Computed values

formula & symmetry & case & theory & softest optical mode frequency at q = 0 (negative if unstable) [1/cm] \\
\hline
MgSc3O & Pm-3m & +4.5% shear strain between [110] and [001] & HSE12 & 212.0 \\
RuNO$_2$F$_6$ & Cmmm, no. 65 & pressure: 6 GPa & r2SCAN+D3(BJ) & -51.73 \\
α-Ti & P63/mmc & -1% uniaxial strain along [11-20] & r2SCAN & 144.9 \\
NiCu$_2$In$_4$ & R-3m, no. 166 & - & PBEsol & 76.81 \\